Compound	Symmetry	Method	L* (CIELAB colour)	CIELAB a*	Color parameter b*	C* (CIELAB color)
PdZnZr	P6₃/mmc, hexagonal	DFT-r2SCAN	81	-1	0.00	1
Ca₂Ni₃Si₅	Ibam, orthorhombic	DFT-r2SCAN	72	3	3	5
Au₅BiCu	P4/mmm, tetragonal	DFT-r2SCAN	86	-1	6	6
HfScSe₃	C2/m, monoclinic	DFT-r2SCAN	56	-4	-11	12
Cu₃Ga₄PdSr₂	P4̄m2, tetragonal	DFT-r2SCAN	89	0.00	8	8
CuPd₂Y₂	Immm, orthorhombic	DFT-r2SCAN	76	2	4	5
BaBr₆K₂Rb₃	C2/m, monoclinic	r²SCAN+rVV10	19	-2	-9	9
BiCaPd₆	P4/mmm, tetragonal	DFT-r2SCAN	81	0.00	3	3
La₂Ni₃Rh	R3̄m, rhombohedral	DFT-r2SCAN	77	1	-4	4
Au₃BiSi	Imma, orthorhombic	DFT-r2SCAN	83	-2	1	2
Pd2TeO6	P42/mnm	DFT-r2SCAN	58	11	-2	11
SrPd2AuGe	P4/nmm	DFT-r2SCAN	79	2	5	5